First-principles data

## monoclinic MnCd3Te2Se2 (C2, #5)
r2SCAN results
ΔHf: -0.68 eV per atom